| Formula | System | Theory | Remark | Result |
|---|---|---|---|---|
| BeTe(001)/RuB₂ interface | - | r²SCAN | - | γ_int 1.73 J/m2 |
| In(101)–Sr₂TiO₄(001) interface | - | r2SCAN+rVV10 | this method failed a lab check: a work of adhesion's change between two substrates | work of separation W_sep 0.74 J/m2; effective work of adhesion min(W_sep, 2γ_metal) 0.74 J/m2; contact angle 65 ° |
| P21/m HfTe3(001) on P63mc InN(11-20) | - | r2SCAN+rVV10 with HSE06 band edges | this method failed a lab check: a barrier's change between two metals on one substrate | φ_Bn -0.43 eV; φ_Bp 1.11 eV |
| K(110) on Al-ended Ti2AlN(0001) (211 MAX structure) | - | r2SCAN+rVV10 | - | work of separation W_sep 0.74 J/m2; effective work of adhesion min(W_sep, 2γ_metal) 0.26 J/m2; contact angle 0 °; separation between the metal and substrate slabs 3.12 Å |
| a-Al₂O₃ with a largely disordered Tl₃Cr metal gate, with 4.5 O/nm² at the interface | - | r2SCAN with HSE06 band edges | a learned potential made the glass; doubtful | φ_Bp 3.514 eV |
| As in place of Si at the interface of SiO2 on Si(001), graded model | 1.69×10¹⁴ per cm² | HSE | a nearly equal site gives another shift; an idealized interface; this method failed its lab check | E_seg (from bulk Si) 0.00 eV |
| a-HfSiO₄ with a Be₃Bi metal gate | - | r2SCAN with HSE06 band edges | a learned potential made the glass; doubtful | φ_Bp 4.745 eV |
| InGaSb₂(100) [zincblende (110)] deposited on CdZnTe₂(112) [zincblende (110)], lattice match 4 | - | r2SCAN+rVV10 | not checked against measurements | ΔE_v (InGaSb₂ relative to CdZnTe₂) 0.67 eV; ΔE_c (InGaSb₂ relative to CdZnTe₂) -0.59 eV |
| MoNi4 on Ga2AsP(001) | - | r²SCAN | - | γ_int 0.58 J/m2 |
| a-ZrO₂ with an Ir₃Si metal gate | - | r2SCAN with HSE06 band edges | a learned potential made the glass; doubtful | φ_Bp 3.274 eV |
| Nb(110) on top of ThNiSn(110) | - | r2SCAN+rVV10 with HSE06 band edges | this method failed a lab check: a barrier's change between two metals on one substrate | φ_Bn -0.07 eV; φ_Bp 0.30 eV |
| CuAlTe₂(110)/SrSiO₃(100) interface | - | r2SCAN+rVV10 | - | work of separation W_sep 0.84 J/m2; minimum atom–atom distance between film and substrate 1.75 Å; interface dipole potential step ΔV 2.00 eV |